DFT results

- MgCp2 adsorbed on bare TiN(100), coverage 0.86 per nm², intact: r2SCAN+rVV10 (remark: partly dissociated, with a bond stretched by over 18%) shortest interfacial Mg-N bond, adsorbate Mg to substrate N 2.08 Å, maximum change in Mg–C bond length upon adsorption 2.005 Å, largest change in C-C bond length on adsorption -0.022 Å